Calculated properties

Within harmonic transition-state theory on RPBE//rev-vdW-DF2, the reaction Ru(EtCp)2* → Ru(EtCp)* + (EtCp)* on Ru(0001) precovered with 3.8 CO per nm² (supercell area of 1.59 nm²) (remark: any barrier to entering the layer is left out; the saddle is mainly another motion than the bond's breaking; may be too fast, as any rise to the separated fragments isn't counted) is found to have a base-10 logarithm of the reaction probability per incident gas molecule at 300 °C, if not blocked by the layer of -24.1.
Within harmonic transition-state theory on rev-vdW-DF2, bond scission HCOOH* → CHOH* + O* on Mo(110) bearing 1.1 coadsorbed toluene per nm² (supercell area of 1.75 nm²) (remark: this method missed its lab check on clean surfaces' barriers; any barrier to entering the layer is left out) is found to have a base-10 logarithm of the reaction probability per incident gas molecule at 300 °C, if not blocked by the layer of 0.0.